Simulation summary

Compound & Symmetry & Theory & Remark & Energy relative to the composition-weighted average of Sc$_2$ZnAl$_3$ and Hf$_2$ZnAl$_3$ in their R$\bar{3}$m forms [meV per atom] \\
\hline
HfScZnAl$_3$ & R3m, no. 160 & MS0 & doubtful: it includes the strain energy of another functional's geometry & 24.32 \\